[r2SCAN+U] MoO3-II (P21/m): elastic shear modulus = 39 GPa, Young's modulus E = 90 GPa